{"compound": "ordered Ag3In0.25Al0.75", "space_group": "P4/mmm, No. 123", "method": "r²SCAN", "mean Bader charge (Ag) [e]": -0.29, "mean Bader charge (In) [e]": 0.44, "mean Bader charge (Al) [e]": 1.01}